Crystal, Symmetry, System, Theory, Remark, Calculated band gap [eV], measured
C₁₇H₁₀N₅O₈S₄, "P1̄, no. 2", -, HSE06+D3(BJ), -, 1.0, -
In₂Ga₅Sb₇, "R3m, no. 160", -, HSE06, -, 0.3, -
LiHg₂InSe₂S₂, "P4̄, no. 81", (001) in-plane biaxial strain of +2%, HSE03, -, 1.3, -
arsenic monosulfide (AsS), "F4̄3m, no. 216", -, PBEsol+D3(BJ), -, 0.0, "AsS (realgar, P21/c): band gap 2.5 eV"
Ca₂Ni₃As, "R3̄m, no. 166", -, r2SCAN, -, 0.0, -
C₂Cl₆Zn, "P2₁/c, no. 14", at 2 GPa, rVV10, -, 3.0, -
LuVPO, "Pmma, no. 51", "under biaxial strain of +2% in the (100) plane, other dimensions fixed", HSE06, -, 1.2, -
CuAu-type NiPt, -, strained +4.5% in shear between [001] and [100], HSE06, -, 0.0, "unstrained Pt0.5Ni0.5 (alloy, disordered fcc, Fm-3m): band gap 0 eV (a metal, no gap)"
TlPb₂F₅, "I4/mmm, no. 139", same cell size and shape as CsPb₂F₅, HSE06, -, 4.7, -
CaRhFeAsP, "Imm2, no. 44", strained +1.5% in shear between [010] and [001], MS2, -, 0.0, -
Li2HgGeS2Se2, Fmm2, -, PBEsol, -, 1.1, -
C₄H₅NO₄Se, "P1̄, no. 2", +2.4% uniaxial strain parallel to [010], HSE06+D3(BJ), -, 4.7, -
Ir7RhNi2, P3m1, +3% uniaxial strain along [0001], HSE06, -, 0.0, -
AgNaVF₆, "F4̄3m, no. 216", -, SCAN, -, 0.0, -
Ag5PdAl, P1, at 16 GPa, HSE06, -, 0.0, -
Pd₃Sb₄, "C2/m, no. 12", at 7.5 GPa, PBEsol+DMFT, -, 0.0, -
SrZrSb, I4/mmm, +3.6% biaxial strain in the (001) plane, LDA, -, 0.0, -
tin diselenide (SnSe₂), "P2₁/c, no. 14", -, HSE06+D3, -, 2.3, "SnSe2 (phase not stated): band gap 1.0 eV (indirect, bulk)"
Ti₄MoIr₃, "I4/mmm, no. 139", -, HSE06, -, 0.0, -
Cu2AlBSe4, I-4, -, r2SCAN0, -, 3.5, -
C₄H₅N₃Se₅, "P1̄, no. 2", -, RS-DDH, -, 1.8, -
Sc₂Se₂Te, "R3m, no. 160", -, LDA, doubtful: the gap is so narrow that the bands may be crossed or inverted, 0.1, -
Ag₂CaSiS₄, "Pmn2₁, no. 31", (001) in-plane biaxial strain of +1.5%, HSE06, -, 3.0, -
ordered In₀.₅Ga₀.₅P₀.₅Sb₀.₅, "P222₁, no. 17", (001) in-plane biaxial strain of +1%, PBEsol0, "doubtful: the run may have ended in a false, metastable or unconverged electronic or spin state", 0.5, -